At the r2SCAN-D4//ωB97X-D3(BJ) level, the silyl-transfer reaction MoF6 + SiHCl3 → Mo(SiCl3)F5 + HF in the gas phase (remark: not checked against measurements) shows a reaction enthalpy at 298 K of 116.8 kJ/mol. At the RPBE//PBE0-D3(BJ) level, the gas-phase reaction AlH2Cl → AlCl + H2 (remark: not checked against measurements) shows a reaction enthalpy at 298 K of 50.0 kJ/mol. According to r2SCAN-D4//PBE0-D3(BJ), the gas-phase reaction HMe-amd → CH3NC(CH3)NCH2 + H2 (HMe-amd: N,N'-dimethylacetamidine) (remark: not checked against measurements) has a reaction enthalpy at 298 K of 140.5 kJ/mol. According to ωB97M(2)//PBE0-D3(BJ), the gas-phase reaction GeH3(SMe) → GeH2 + MeSH (remark: not checked against measurements) has a reaction enthalpy at 298 K of 191.7 kJ/mol. At the PW6B95-D3(BJ)//ωB97X-D3(BJ) level, the gas-phase ligand exchange IrCp(CO)2 + AlCl3 → IrCl(CO)2 + AlCpCl2 (remark: not checked against measurements) shows a reaction enthalpy at 298 K of 140.3 kJ/mol. According to ωB97M-V//ωB97X-D3(BJ), the gas-phase conversion of ZrF4 to Zr(HCOO)F3 via protonolysis by HCOOH with release of HF (remark: this method missed its lab check on transition metals' reaction enthalpies) has a reaction enthalpy at 298 K of 15.0 kJ/mol, a Gibbs energy of reaction at 100 °C and 1 bar of 18.9 kJ/mol, a Gibbs energy of reaction at 200 °C and 1 bar of 20.1 kJ/mol, a Gibbs energy of reaction at 300 °C and 1 bar of 21.3 kJ/mol and a Gibbs energy of reaction at 400 °C and 1 bar of 22.4 kJ/mol. According to PW6B95-D3(BJ)//ωB97X-D3(BJ), the gas-phase ligand exchange Ga(CH3)3 + AlCl3 → Ga(CH3)2Cl + Al(CH3)Cl2 (remark: not checked against measurements) has a reaction enthalpy at 298 K of -15.8 kJ/mol. According to ωB97M-V//ωB97X-D3(BJ), gas-phase ligand exchange between SiF4 and Zn(C2H5)2 to form SiF3CH2CH3 and Zn(C2H5)F (remark: not checked against measurements) has a reaction enthalpy at 298 K of 9.2 kJ/mol, a Gibbs energy of reaction at 100 °C and 1 bar of 3.8 kJ/mol, a Gibbs energy of reaction at 200 °C and 1 bar of 2.1 kJ/mol, a Gibbs energy of reaction at 300 °C and 1 bar of 0.3 kJ/mol and a Gibbs energy of reaction at 400 °C and 1 bar of -1.5 kJ/mol. At the PW6B95-D3(BJ)//ωB97X-D3(BJ) level, the gas-phase reaction Hf(CH3O)3Cp + SiH(NH2)3 → HfH(CH3O)2Cp + Si(NH2)3(OCH3) (second reactant: a molecular model of a hydride on nitride; surface modeled: silicon nitride) (remark: not checked against measurements) shows a reaction enthalpy at 298 K of 34.5 kJ/mol. According to ωB97M-V//ωB97X-D3(BJ), the gas-phase ligand exchange TiCpCl3 + Si2H6 → TiHCpCl2 + SiH3SiH2Cl (remark: not checked against measurements) has a reaction enthalpy at 298 K of 55.6 kJ/mol, a Gibbs energy of reaction at 100 °C and 1 bar of 53.2 kJ/mol, a Gibbs energy of reaction at 200 °C and 1 bar of 52.7 kJ/mol, a Gibbs energy of reaction at 300 °C and 1 bar of 52.4 kJ/mol and a Gibbs energy of reaction at 400 °C and 1 bar of 52.0 kJ/mol. According to ωB97M-V//ωB97X-D3(BJ), the gas-phase abstraction Ru(chd)(CO)3 + CH3 → Ru(cyclo[CH2CHCHCHCHCH])(CO)3 + CH4 (chd: 1,3-cyclohexadiene) (remark: this method missed its lab check on transition metals' reaction enthalpies) has a reaction enthalpy at 298 K of -73.7 kJ/mol, a Gibbs energy of reaction at 100 °C and 1 bar of -78.2 kJ/mol, a Gibbs energy of reaction at 200 °C and 1 bar of -79.2 kJ/mol, a Gibbs energy of reaction at 300 °C and 1 bar of -80.0 kJ/mol and a Gibbs energy of reaction at 400 °C and 1 bar of -80.8 kJ/mol. At the r2SCAN-D4//PBE0-D3(BJ) level, the gas-phase reaction S(OtBu)2 → S(OH)(OtBu) + Me2C=CH2 (remark: not checked against measurements) shows a reaction enthalpy at 298 K of 79.9 kJ/mol.